DFT (PBEsol) predicts that TaMoN$_{2}$ (tantalum molybdenum nitride) (Imm2) has a longest distance from Ta to its first shell of neighbours of 2.204 Å.
PBE+D3(BJ) gives WReS$_{2}$Se$_{2}$ (Pm) a lattice constant a of 5.550 Å, a lattice constant b of 3.185 Å, a lattice constant c of 12.47 Å, a density of 8.920 g/cm³, a mean distance to the nearest neighbour of 2.432 Å and a β of the conventional cell of 90.68 °.